Calculated properties

* ScSnS3 (R-3): r²SCAN, without spin-orbit coupling, at 300 K density-of-states mass of the electrons 3.28 mₑ, density-of-states mass of the holes 3.85 mₑ
* Sr2MgTeO6 (I4/m): r2SCAN density-of-states mass of the electrons 0.44 mₑ, density-of-states mass of the holes 7.02 mₑ, electrons' least distance to the next band, among the states near their edge 2.62 eV, electron mass in the lightest direction 0.42 mₑ, electron mass in the heaviest direction 0.47 mₑ, distance from the electrons' edge to the other spin's 0.00 eV
* LiGa2SbTe2 (I-4m2): r²SCAN+rVV10, without spin-orbit coupling, at 300 K density-of-states mass of the electrons 0.11 mₑ, density-of-states mass of the holes 1.31 mₑ
* Ba4Pt3Si16P4 (P-43n): r²SCAN+rVV10, without spin-orbit coupling, at 300 K density-of-states mass of the electrons 5.09 mₑ, density-of-states mass of the holes 4.61 mₑ
* Bi2HfO4S (P2_1/c): r²SCAN+rVV10 density-of-states mass of the electrons 0.30 mₑ, density-of-states mass of the holes 4.99 mₑ, electrons' least distance to the next band, among the states near their edge 0.31 eV, electron mass in the lightest direction 0.21 mₑ, electron mass in the heaviest direction 0.75 mₑ, distance from the electrons' edge to the other spin's 0.00 eV
* Li2AgPO4 (Pmn2_1): a calculation of effective masses (r²SCAN on HSE06's structure, without spin-orbit coupling) density-of-states mass of the electrons 0.51 mₑ, density-of-states mass of the holes 4.69 mₑ, mean hole mass 1.98 mₑ, electrons' least distance to the next band, among the states near their edge 2.06 eV, electron mass in the lightest direction 0.43 mₑ, electron mass in the heaviest direction 0.60 mₑ
* MgSeO4 (Imma): r²SCAN, without spin-orbit coupling, at 300 K density-of-states mass of the electrons 0.48 mₑ, density-of-states mass of the holes 11.31 mₑ
* SnGeS2 (Pmn21): r2SCAN density-of-states mass of the electrons 0.89 mₑ, density-of-states mass of the holes 0.84 mₑ, electrons' least distance to the next band, among the states near their edge 0.49 eV, electron mass in the lightest direction 0.18 mₑ, electron mass in the heaviest direction 0.50 mₑ, distance from the electrons' edge to the other spin's 0.00 eV
* PbBiHfO4Cl (P21/c): r²SCAN+rVV10 density-of-states mass of the electrons 0.33 mₑ, density-of-states mass of the holes 8.39 mₑ, electrons' least distance to the next band, among the states near their edge 0.35 eV, electron mass in the lightest direction 0.30 mₑ, electron mass in the heaviest direction 0.42 mₑ, distance from the electrons' edge to the other spin's 0.00 eV
* thortveitite-type In2Ge2O7: a calculation of effective masses (r²SCAN on HSE06's structure, without spin-orbit coupling) density-of-states mass of the electrons 0.27 mₑ, density-of-states mass of the holes 5.31 mₑ, mean hole mass 3.26 mₑ, electrons' least distance to the next band, among the states near their edge 4.47 eV, electron mass in the lightest direction 0.26 mₑ, electron mass in the heaviest direction 0.29 mₑ
* Zr3SnO8 (P1): a calculation of effective masses (r²SCAN on HSE06's structure, without spin-orbit coupling) density-of-states mass of the electrons 1.32 mₑ, density-of-states mass of the holes 6.40 mₑ, mean hole mass 3.24 mₑ, electrons' least distance to the next band, among the states near their edge 0.68 eV, electron mass in the lightest direction 0.96 mₑ, electron mass in the heaviest direction 2.02 mₑ
* Zr2GeO6 (Pbcn): r²SCAN, without spin-orbit coupling, at 300 K density-of-states mass of the electrons 3.57 mₑ, density-of-states mass of the holes 3.42 mₑ
* Ca2As2O7 (Imma): a calculation of effective masses (r²SCAN on HSE06's structure, without spin-orbit coupling) density-of-states mass of the electrons 0.35 mₑ, density-of-states mass of the holes 3.34 mₑ, mean hole mass 2.01 mₑ, electrons' least distance to the next band, among the states near their edge 3.27 eV, electron mass in the lightest direction 0.31 mₑ, electron mass in the heaviest direction 0.38 mₑ
* rutile HfO2: a calculation of effective masses (r²SCAN on HSE06's structure, without spin-orbit coupling) density-of-states mass of the electrons 0.88 mₑ, density-of-states mass of the holes 2.06 mₑ, mean hole mass 2.06 mₑ, electrons' least distance to the next band, among the states near their edge 0.10 eV, electron mass in the lightest direction 0.66 mₑ, electron mass in the heaviest direction 1.10 mₑ
* SnTe3O8 (Ia-3): r²SCAN, at 300 K density-of-states mass of the electrons 1.10 mₑ, density-of-states mass of the holes 20.34 mₑ
* Ag2ZnSiO4 (Pc): r2SCAN density-of-states mass of the electrons 0.35 mₑ, density-of-states mass of the holes 12.73 mₑ, electrons' least distance to the next band, among the states near their edge 3.27 eV, electron mass in the lightest direction 0.31 mₑ, electron mass in the heaviest direction 0.42 mₑ, distance from the electrons' edge to the other spin's 0.00 eV